First-principles data

compound, space group, case, functional, remark, result
elementary step CH2* → CH* + H* at the Al/Ir-terminated (110) surface of IrAl, -, -, harmonic transition-state theory on optB88-vdW//rev-vdW-DF2, the same calculation in rev-vdW-DF2 missed its lab check on barriers, "log10 of the forward rate constant in s⁻¹ (200 °C) 7.9; log10 of the forward rate constant in s⁻¹ (300 °C) 8.8; log10 of the forward rate constant in s⁻¹ (400 °C) 9.5; log10 of the backward rate constant in s⁻¹ (300 °C, per site at unit coverages) 6.1"
amorphous InGaZnO4 (cooled at 3 K/ps), -, "H atom (neighbours Zn at 1.70 Å (which has 4 O), Zn at 1.83 Å (5 O); nearest O at 2.48 and 2.57 Å) at interstitial H (charge 0; as H on metal; nearest metals Zn at 1.7 Å, Zn at 1.8 Å, Ga at 2.9 Å, Zn at 3.4 Å and Zn at 3.5 Å)", LAK on r2SCAN geometries, a learned potential made the glass; this form is never the stable one in HSE06, net s spin on the atom (in its PAW sphere) 0.172 electrons
4H-silicon carbide, -, "Al(Si), 4H structure, h site of the Si sublattice, defect charge -1, scattering by free carriers omitted, mean over directions", HSE06 (partly with r2SCAN force constants) + T-matrix and Boltzmann transport, the same calculation in r2SCAN missed its lab check on dopants that give free carriers; the defect's scattering is probably a little low, threshold defect concentration (lowering the lattice thermal conductivity at 300 K by 10%) 8.9e+19 cm⁻³
surface reaction WF6_ads + H_ads → WF5_ads + HF_ads on Si-terminated tetragonal WSi2(112), -, -, harmonic transition-state theory on rev-vdW-DF2, "this method missed its lab check on barriers; only an estimate, as no saddle converged; further bonds break past the saddle", "log10 of the forward rate constant in s⁻¹ (200 °C, per site at unit coverages) -4.0; log10 of the forward rate constant in s⁻¹ (300 °C, per site at unit coverages) -1.3; log10 of the forward rate constant in s⁻¹ (400 °C, per site at unit coverages) 0.6; log10 of the backward rate constant in s⁻¹ (300 °C, per site at unit coverages) 5.3"
layered hexagonal (held flat) Al0.67Sc0.33N with Ca on 4.17% of the cation sites and O on 4.17% of the anion sites, -, "stress-free, one quasi-random Al30Sc16Ca2N46O2 cell", r²SCAN, not checked against measurements, lattice constant a 3.451 Å; lattice constant c 4.346 Å
amorphous In-Ga oxide (In:Ga = 1:2), -, "O atom (bonded to 2 In and 2 Ga at 1.92 to 2.29 Å), defect-free, quenched sample 1", r2SCAN with semicore states, such values missed their lab check; a learned potential made the glass, quadrupole coupling C_Q of ¹⁷O 2.76 MHz
Si3N4 (silicon nitride), P6_3/m, "β-Si3N4 type, under purely uniaxial compressive stress along [2-1-10]", r²SCAN, -, strain energy (at 0.8% compressive strain) 0.7 meV/atom; strain energy (at 2% compressive strain) 4.5 meV/atom; strain energy (at 4% compressive strain) 17.8 meV/atom; strain energy (at 6% compressive strain) 39.6 meV/atom; strain energy (at 8% compressive strain) 69.5 meV/atom; strain energy (at 10% compressive strain) 107.0 meV/atom
InGaZnO4 (R3m) with Al on 25% of the Zn sites (3.1×10²¹ cm⁻³), -, "crystal with Ga and Zn in separate layers, periodic array of neutral dopants, at the undoped r2SCAN lattice, no spin-orbit coupling", TASK on r2SCAN geometries, not checked against measurements, Fermi level above the conduction band edge 1.887 eV